Computed values

We ran GGA-PBEsol on SrSiAs2 in I-42d and found that its computed electronic band gap is 0.61 eV. We ran HSE on the (101) surface of tetragonal Hf5SnSb2 in I4/mcm (thickness t = 12.5 Å) and found that its computed electronic band gap is 0.00 eV. We ran GGA-PBEsol on HfLiAu3Hg in Cm and found that its computed electronic band gap is 0.00 eV. We ran HSE on the (010) surface of monoclinic BaAuBiSe3 in P21/m (thickness t = 4.2 Å) (remark: doubtful: the cells may differ in a second way, such as a distortion that only some of them made, so their differences needn't come from the stated change) and found that its computed electronic band gap is 2.11 eV. When a (001) film of CsBH4 (about 14 Å thick (on the ordered crystal's own axes)) is calculated with HSE, the computed electronic band gap is 6.63 eV. When the (100) surface of tetragonal sodium tetraiodoaluminate in I-4 (thickness t = 7.1 Å) is calculated with r²SCAN, the computed electronic band gap is 4.55 eV. When Pt2MgGa2 in Cm is calculated with HSE, the computed electronic band gap is 0.00 eV. We ran DFT-LDA on a (110) film of LiNi2Si (about 10 Å thick) and found that its computed electronic band gap is 0.00 eV.